Simulation summary

[DFT (r2SCAN)] monoclinic Ba5 O6 Y1 (space group C2/m): plasma frequency = 2.56 eV, RMS Fermi velocity = 5.44 ×10⁵ m/s, ρ0 × λ = 42.1 ×10⁻¹⁶ Ω m², lowest plasma frequency ωp = 2.04 eV, maximum plasma frequency = 3.17 eV, resistivity × MFP along the best axis = 29.0 ×10⁻¹⁶ Ω m²
[DFT (r2SCAN)] Y5TaRu6 (space group Immm): plasma frequency = 5.28 eV, RMS Fermi velocity = 6.35 ×10⁵ m/s, ρ0 × λ = 11.7 ×10⁻¹⁶ Ω m², lowest plasma frequency ωp = 4.88 eV, maximum plasma frequency = 5.81 eV, resistivity × MFP along the best axis = 9.82 ×10⁻¹⁶ Ω m²